Calculated properties

formula; case; method; remark; In-Cl distance at the transition state (a bond that the reaction forms) [Å]; chlorine–hydrogen separation in the transition state for the bond that breaks [Å]
fluorinated bixbyite In2O3(111), with 10.1 F per nm²; etch step *InF4 + HCl(g) → *InF4-Cl + H (on 1 F) (HCl splitting its H-Cl bond), 1.78 nm² cell; r2SCAN+rVV10; the surface has many forms, and lower ones may exist; 2.69; 1.33